Calculated properties

Formula	Symmetry	Case	Theory	Remark	Defect formation energy [eV]
trigonal HfZrCTe	P3̄m1	neutral tellurium antisite on the hafnium site (TeHf), 32-atom cell, chemical potentials of the pure elements	LAK	doubtful: it includes the strain energy of another functional's geometry	6.32